Q: What does r²SCAN+rVV10 give for atomic F adsorbed on amorphous SiO2 with 4.1 F per nm² (coverage 0.69 per nm²) (remark: one small patch, and a learned potential made the glass; the surface is metastable, as it has a lower form; a bond of the surface opens)?
A: The shortest F_ads–Si_surf bond distance is 1.57 Å.